Computed values

Formula; Case; Functional; Remark; Result
gas-phase dissociative ionization e⁻ + GeH2(NCMe) → GeH(NCMe)⁺ + H + 2 e⁻; NCMe: acetonitrile; r2SCAN-D4//ωB97X-D3(BJ); not checked against measurements; E_th (thermochemical, 0 K) 9.11 eV
amorphous gallium zinc oxide with an atomic Ga:Zn ratio of 2:1; "O vacancy (charge +1; the missing O was bonded to 3 Ga; nearest metals Ga at 1.9 Å, Ga at 2.1 Å, Ga at 2.4 Å, Ga at 2.8 Å and Zn at 3.1 Å)"; HSE06 on r2SCAN geometries; "not checked against measurements; a learned potential made the glass; this form is never the stable one in HSE06"; "standard deviation of the full EPR spectrum due to In, Ga and H hyperfine splittings 74.8 mT; square root of the second central moment of the full EPR spectrum due to In, Ga and H hyperfine interactions without the nucleus contributing most 5.8 mT; PR_spin (fraction of cell, ≈170 atoms) 0.035"
first intermediate in the aqueous cleavage of the Si-Ge bond of SiH(SiH3)2-GeH3 (a cluster model of SiGe) by water; "3 further explicit waters, in pure water, direct path with no adduct; at this point: with the bond broken and a new group on the center"; ωB97M-V/SMD//B3LYP-D4; -; "Wiberg bond order between the central Si and the leaving Ge 0.07; q_IAO(central Si) 0.61 e; IAO partial charge of the leaving germanium atom -0.35 e; Wiberg index of the Si–O bond just formed 0.63"
second intermediate in the aqueous cleavage of the Si-O bond of Si(OSiH3)2F-OSiH3 (a cluster model of SiO2) by water (helped by H2PO4⁻); "3 further explicit waters, etchant at 1 mol/L, associative path; at this point: adduct"; B3LYP-D4/C-PCM; -; silicon–oxygen separation along the bond to the leaving group 1.795 Å
the gas-phase dissociative ionization e⁻ + ZrCl2(OtBu) → ZrCl2 + OtBu⁺ (rearranged) + 2 e⁻; -; r2SCAN-D4//ωB97X-D3(BJ); not checked against measurements; E_th (thermochemical, 0 K) 11.18 eV
Σ = 9 (11 11 -1)_1/(-1-11)_2 asymmetrical tilt boundary about [1-10] in f.c.c. iridium; -; RPBE; not checked against measurements; work of separation (W_sep) 3.42 J m⁻²
Hf0.5Zr0.5O2:Sc (Pca2₁, 12.5% cation-site substitution, 3.12% of O sites vacant for charge balance); zero stress, one Hf14Zr14Sc4O62 special quasirandom structure (SQS); r2SCAN meta-GGA; not checked against measurements; "a lattice parameter 5.235 Å; lattice parameter b 5.054 Å; unit-cell parameter c 5.096 Å"
freestanding (110)-oriented monoclinic HfO2 (P21/c) thin film with a thickness of 8 cation layers; 3 O removed per 38 Å² of each surface, with 2 F added in place of each; r2SCAN+rVV10; not checked against measurements; "separation of cation layers 1 and 2 (layer 1 outermost, mean of the two faces) 1.595 Å; separation of cation layers 2 and 3 (layer 1 outermost, mean of the two faces) 2.097 Å; separation of cation layers 3 and 4 (layer 1 outermost, mean of the two faces) 1.518 Å; separation of cation layers 4 and 5 (layer 1 outermost, mean of the two faces) 2.098 Å"